Within detailed balance with unit sticking on rev-vdW-DF2, SiCl₃OC(CH₃)(CHC(CH₃)(O))(ad) on the (011) face of PtSi ending in a layer of Si (b axis shortest, c axis longest) (remark: this method missed its lab check on binding energies; a lower, chelated state may have been missed) is found to have a log10 of the desorption rate constant in s⁻¹ (200 °C) of -7.1, a log10 of the desorption rate constant in s⁻¹ (300 °C) of -2.6 and a log10 of the desorption rate constant in s⁻¹ (400 °C) of 0.6.

Within rev-vdW-DF2//r2SCAN+rVV10, atomic N adsorbed on 4H-SiC(0001), with one H on each top Si atom (coverage 1.02 per nm², reacted: NH (with H from the surface, on Si)) (remark: not checked against measurements; other products may be lower) is found to have a reactive adsorption energy from the gas (negative if exothermic) of -3.80 eV.

Within optB88-vdW//rev-vdW-DF2, SiHI₃ on Si-terminated tetragonal WSi₂(112) (remark: the same calculation in rev-vdW-DF2 missed its lab check; a pose with a barely broken bond is lower; some starts fell apart, so it may be short-lived) is found to have an adsorption energy (negative if bound) of -0.85 eV and a formation energy (against HI(g), SiH4(g) and H2(g)) of -2.91 eV.

Within RPBE on rescaled r2SCAN geometries, a free-standing (110) slab, 0.61 nm thick, of cubic AlNi (Pm3̄m) (3 atomic layers thick, top surface covered by an ordered fluorine overlayer at 8.6 atoms nm⁻²) (remark: not checked against measurements) is found to have an adsorption energy per F atom (against ½ F2, negative if bound, without zero-point energy) of -3.53 eV.

Within ωB97M-V//r2SCAN+rVV10, bis(ethylcyclopentadienyl)ruthenium adsorbed on amorphous Si2N2O with 1.7 NH2, 3.4 OH and 3.4 NH per nm² (1.18 nm² cell) (remark: not checked against measurements; one patch of a glass that a learned potential made; the slab has a lower form) is found to have a molecular adsorption energy (negative if bound) of -1.05 eV.

an interstitial K in PSG, P/Si = 0.125 (in the +1 charge state, mean over the most stable site of each cell) was studied in r²SCAN (remark: this method missed its lab check; the glass is a bond-switching model), where its distance from K to its nearest atom equals 2.60 Å.

CCCC* dissociation into CCC* and C* on Mo(321) was studied in rev-vdW-DF2 (remark: this method missed its lab check; the saddle has no imaginary mode on a rigid slab), where its activation barrier from the adsorbed reactant equals 1.04 eV.

La3Ni4Si4 (Immm) (r2SCAN structure, axes a < b < c) was studied in LAK, where its ballistic conductance per area (across the (111) plane) equals 0.505 ×10¹⁵ S/m².

The ligand transfer F* + SiHCl(CH3)2 → Cl* + SiHF(CH3)2, which hands Cl to the added Zr atom (originally bonded to 6 F) on (100) surface of β-ZrF₄ with one ZrF₄ unit added (cell area 1.54 nm²) was studied in transition-state theory on rev-vdW-DF2//r2SCAN+rVV10 (remark: r2SCAN+rVV10 missed its lab check on barriers; a lower path may exist), where its log10 of the rate of crossing the barrier in s⁻¹ (from the gas at 1 Torr, per free site, 150 °C) equals -2.4, its log10 of the rate of crossing the barrier in s⁻¹ (from the gas at 1 Torr, per free site, 250 °C) equals -2.0, its log10 of the rate of crossing the barrier in s⁻¹ (from the gas at 1 Torr, per free site, 350 °C) equals -1.7, its log10 of the rate constant of crossing the barrier in s⁻¹ (from the adsorbed state, 150 °C) equals 4.1, its log10 of the rate constant of crossing the barrier in s⁻¹ (from the adsorbed state, 250 °C) equals 5.6 and its log10 of the rate constant of crossing the barrier in s⁻¹ (from the adsorbed state, 350 °C) equals 6.6.

Within harmonic transition-state theory on optB88-vdW//rev-vdW-DF2, the reaction AlH(Me-amd)* → Al(Me-amd)* + H* on Ir(111) (Me-amd: N,N'-dimethylacetamidinate) (remark: the same calculation in rev-vdW-DF2 missed its lab check on barriers) is found to have a log10 of the backward rate constant in s⁻¹ (300 °C, per site at unit coverages) of 12.3.

Within r2SCAN with semicore states, a Ga atom (bonded to 5 O at 1.83 to 2.15 Å) in amorphous InGaZnO4 (cooled at 3 K/ps) (defect-free, quenched sample 1) (remark: such values missed their lab check; a learned potential made the glass) is found to have a quadrupole coupling C_Q of ⁷¹Ga of 9.7 MHz.

Within r2SCAN+rVV10, the reaction Si-Si + H2 → Si-H + H-Si of one molecule with one Si-Si bond in hydrogenated amorphous silicon carbide (SiC:H) with 42% H (modelled as Si40C44H60) (at one 2.41 Å bond picked as typical, with the attacked Si bonded to 3 C and 1 Si, and the leaving Si to 3 C and 1 Si at angles of 100°, 104° and 118° to the bond, in the product) (remark: the glass is a bond-switching model) is found to have a distance from the attacked Si to the leaving Si of 3.34 Å, a distance from the attacked Si to the molecule's attacking H of 1.49 Å, a distance from the molecule's attacking H to the transferred H of 3.57 Å and a distance from the leaving Si to the transferred H of 1.51 Å.